{"formula": "Ga8As7N", "sg": "No. 216", "xc": "r²SCAN", "modulus of rigidity (G) [GPa]": 47, "Young's modulus of elasticity [GPa]": 117}
{"formula": "strontium manganese pyrophosphate", "sg": "No. 14", "xc": "PBEsol+DMFT at 600 K", "relative spectral weight of the magnetic ions at the poorer edge of that gap [%]": 18}
{"formula": "BaCoTeO6", "sg": "No. 149", "xc": "HSE", "remark": "the magnetic order is undecided", "magnetization M [μB/atom]": 0.00}
{"formula": "Ta2Mn3Si", "sg": "No. 194", "xc": "r²SCAN", "magnetization M [μB/atom]": 0.00}
{"formula": "Hf3Te2", "sg": "I4/mmm", "xc": "r²SCAN+rVV10", "mass per unit volume [g/cm^3]": 10.60, "energy above the lowest-energy combination of other phases [meV per atom]": -31, "atomisation energy per atom [eV atom⁻¹]": 5.72, "DOS(EF) [per eV per atom]": 0.38}
{"formula": "calcium nitride chloride", "sg": "No. 166", "xc": "HSE", "theoretical VBM–CBM gap [eV]": 3.47}
{"formula": "TiSb12O20", "sg": "I23", "xc": "r²SCAN", "V/N [A^3/atom]": 15.1}
{"formula": "In2SnTe(110) surface", "sg": "No. 122", "xc": "r²SCAN+rVV10", "γ_surf [J m-2]": 0.48}